DFT results

Crystal  Symmetry  System  Functional  Remark  H⁺ formation energy at the hydrogen donor level [eV]
Ba2Si3O8  #4  H_i  derived from HSE06, and from the study of a defect (r²SCAN, against HSE06's band edges)  -  1.99
ordered Ba0.25Sr0.75TiO3  #107  H_i  derived from HSE06, and from a hydrogen-like model (on r²SCAN's band mass), and from the study of a defect (r²SCAN, against HSE06's band edges)  -  2.16
barium yttrium oxide (Ba2Y2O5)  #12  H_i  derived from HSE06, and from the study of a defect (r²SCAN, against HSE06's band edges)  -  1.33
scheelite-type DyNbO4  -  H_i  derived from HSE06, and from the study of a defect (r²SCAN, against HSE06's band edges)  4f levels left out  2.21
α-Cs2MoO4  Pnma  interstitial H  derived from HSE06, and from the study of a defect (r²SCAN, against HSE06's band edges)  -  2.07
La2O2(O2)  #12  H_i  derived from HSE06, and from the study of a defect (r²SCAN, against HSE06's band edges)  -  0.32
lead titanium oxide (Pb2Ti3O8)  #12  H_i  derived from HSE06, and from the study of a defect (r²SCAN+rVV10, against HSE06's band edges)  -  1.48
calcium tantalum oxide (Ca3Ta2O8)  #88  H_i  derived from HSE06, and from the study of a defect (r²SCAN, against HSE06's band edges)  -  1.67